DFT results

formula; space group; functional; result
VZn₂O₄; No. 12; DFT-PBEsol; lowest optical phonon at the zone centre (negative if imaginary) 77.66 cm⁻¹
InMoCr₄V₆; No. 71; SevenNet-l3i5 (machine-learned potential); formation energy 0.0 eV per atom